formula & case & functional & remark & quadrupole coupling C_Q of ¹⁷O [MHz] & field-gradient asymmetry η \\
\hline
In-Ga-Zn oxide (amorphous, 3:1:1 metal atomic ratio) & O atom (bonded to 3 In and 1 Ga; to 2 In and 1 Ga without the defect; 2.67 Å from the defect) at interstitial H (charge +1; as a hydroxyl; nearest metals Ga at 2.4 Å, Zn at 2.4 Å, Zn at 2.7 Å, In at 3.0 Å and In at 3.2 Å) & DFT-r2SCAN & such values missed their lab check; a learned potential made the glass & -2.77 & 0.54 \\